Calculated properties

palladium diselenide (Pa-3, No. 205) ([111] axis strained by -3%, remaining dimensions unchanged) was studied in PW91, where its DOS within ~0.4 eV of EF equals 0.560 states/eV per atom.
HfZrMo2Si2 (Pmc21, No. 26) ((001) biaxial strain, ε = -0.8%) was studied in DFT-LDA, where its DOS within ~0.4 eV of EF equals 0.473 states/eV per atom.
Within GGA-PBEsol, CrPtO2 (C2/m, No. 12) ((010) biaxial strain, ε = -1%) (remark: doubtful: the average over energy may be far from the value at the Fermi level itself, and can even change the other way) is found to have a DOS within ~0.4 eV of EF of 0.165 states/eV per atom.
In3B5N8 (P3m1) was studied in DFT-LDA, where its DOS within ~0.4 eV of EF equals 0.251 states/eV per atom.
LaSn2 (Cmce, No. 64) was studied in revTPSS, where its DOS within ~0.4 eV of EF equals 0.653 states/eV per atom.
Zr3NbMo2N6 (Cm, No. 8) ((010) biaxial strain, ε = -1%) was studied in r2SCAN meta-GGA, where its DOS within ~0.4 eV of EF equals 0.222 states/eV per atom, its energy relative to the unstrained structure equals 4.471 meV/atom and its average in-plane stress (tensile positive) equals -6.142 GPa.
Within GGA-PBEsol, Fe2CoNiB2 (Pma2, No. 28) is found to have a DOS within ~0.4 eV of EF of 0.916 states/eV per atom, a spin polarization around the Fermi energy of -27.90 % and a largest atomic spin magnetic moment of 1.709 μB.
Ru5Pt (Pmmn) (-0.75% biaxial strain in the (001) plane) was studied in r2SCAN meta-GGA, where its DOS within ~0.4 eV of EF equals 0.905 states/eV per atom, its energy relative to the unstrained structure equals 3.372 meV/atom and its average in-plane stress (tensile positive) equals -5.080 GPa.
Al3Ta2N3O4 (I-4m2, No. 119) was studied in GGA-PBE, where its DOS within ~0.4 eV of EF equals 0.111 states/eV per atom.
Ta4WTi2C7 (Cm, No. 8) ((001) biaxial strain, ε = -0.8%) was studied in r2SCAN meta-GGA (remark: doubtful: the average over energy may be far from the value at the Fermi level itself, and can even change the other way), where its DOS within ~0.4 eV of EF equals 0.297 states/eV per atom.
InBN2 (R3) was studied in GGA-PBEsol (remark: doubtful), where its DOS within ~0.4 eV of EF equals 0.068 states/eV per atom.
CuNiSe2 (P3m1, No. 156) ((0001) biaxial strain, ε = +1%) was studied in GGA-PBEsol, where its DOS within ~0.4 eV of EF equals 0.550 states/eV per atom, its energy relative to the unstrained structure equals 1.678 meV/atom and its average in-plane stress (tensile positive) equals 1.654 GPa.
SnCSi2S8 (P3m1, No. 156) was studied in r2SCAN meta-GGA (remark: doubtful), where its DOS within ~0.4 eV of EF equals 0.593 states/eV per atom.
Ti2CoNi3Si6 (Amm2) (+1% uniaxial strain along [001]) was studied in GGA-PBE, where its DOS within ~0.4 eV of EF equals 0.322 states/eV per atom.
ZrSi3C2Ge2 (P3m1, No. 156) was studied in DFT-LDA, where its DOS within ~0.4 eV of EF equals 0.273 states/eV per atom.
Within r²SCAN+D3(BJ), SnSTe (P3m1) (+1% uniaxial strain along [0001]) is found to have a DOS within ~0.4 eV of EF of 0.263 states/eV per atom, an energy relative to the unstrained structure of 0.195 meV/atom and a tension-positive uniaxial stress of 0.228 GPa.
NbMoPt4Si6 (Pm, No. 6) was studied in LAK, where its DOS within ~0.4 eV of EF equals 0.212 states/eV per atom.
Sn7Ge2Si7 (P3m1, No. 156) (at p = 3 GPa) was studied in GGA-PBEsol, where its DOS within ~0.4 eV of EF equals 0.171 states/eV per atom.
Within GGA-PBEsol, AuCuAl4 (Cccm, No. 66) ([100] axis strained by +2.4%, remaining dimensions unchanged) is found to have a DOS within ~0.4 eV of EF of 0.360 states/eV per atom, an energy relative to the unstrained structure of 4.374 meV/atom and a tension-positive uniaxial stress of 3.404 GPa.
Within DFT-LDA, W3ReS2Se6 (Pm) is found to have a DOS within ~0.4 eV of EF of 0.207 states/eV per atom.
As measured, CoPd (phase not stated) has an ordered moment of 2 μB (for Co, neutron diffraction). L10 CoPd (ferromagnetic order) was studied in r2SCAN meta-GGA, where its DOS within ~0.4 eV of EF equals 0.882 states/eV per atom, its spin polarization around the Fermi energy equals -68.52 % and its largest atomic spin magnetic moment equals 2.135 μB.
Ru2PtNiSi8 (R3m, No. 160) was studied in vdW-DF-cx, where its DOS within ~0.4 eV of EF equals 0.365 states/eV per atom.
Within r2SCAN meta-GGA, MnPbO3 (R3c, No. 161) (remark: not the ground state) is found to have a DOS within ~0.4 eV of EF of 0.247 states/eV per atom, a spin polarization around the Fermi energy of 80.32 % and a largest atomic spin magnetic moment of 3.021 μB.
Pt4GeSi (Pmmn, No. 59) was studied in GGA-PBE, where its DOS within ~0.4 eV of EF equals 0.411 states/eV per atom.
Ti3W3Al2C4 (P3m1, No. 156) was studied in GGA-PBEsol, where its DOS within ~0.4 eV of EF equals 0.375 states/eV per atom.
Within MS2, ZnCuRh4O8 (F-43m, No. 216) is found to have a DOS within ~0.4 eV of EF of 0.376 states/eV per atom.
Within rev-vdW-DF2, alpha-silver(II) fluoride (Pbca, No. 61) is found to have a DOS within ~0.4 eV of EF of 0.561 states/eV per atom.
Within WC, TiNb2N3 (P4/mmm, No. 123) is found to have a DOS within ~0.4 eV of EF of 0.464 states/eV per atom.
Within optB88-vdW, Hf3ZrNb2N6 (P3m1, No. 156) ((0001) biaxial strain, ε = +2.4%) is found to have a DOS within ~0.4 eV of EF of 0.394 states/eV per atom.
HfV4C3 (P63/mmc, No. 194) (at p = 5 GPa) was studied in rSCAN, where its DOS within ~0.4 eV of EF equals 0.644 states/eV per atom.
Nb2TiVO8 (Cm, No. 8) (-2.4% (001) biaxial strain, out-of-plane dimension fixed) was studied in GGA-PBEsol, where its DOS within ~0.4 eV of EF equals 0.368 states/eV per atom, its spin polarization around the Fermi energy equals 64.61 %, its largest atomic spin magnetic moment equals 1.161 μB, its energy relative to the unstrained structure equals 19.30 meV/atom and its average in-plane stress (tensile positive) equals -10.93 GPa.
Within AM05, Zr4Al3C6 (P63/mmc, No. 194) (uniaxial strain ε = +3% along [0001]) is found to have a DOS within ~0.4 eV of EF of 0.104 states/eV per atom.